Computed values

HSE06 hybrid DFT predicts that AsGaInN (Pmn21) ((001)-plane biaxial strain: -1%) has a theoretical band gap of 0.00 eV.

TM gives BaAu3Ag2 (P6/mmm) an energy of formation of -0.28 eV per atom.

DFT-LDA gives AlNaSeSnTe3 (P1) a mean electron mass of 0.38 electron masses.

HSE06+D3 gives ZrSe2Br2 (C2/m) (remark: without LO-TO splitting) a top optical phonon of 334 cm⁻¹.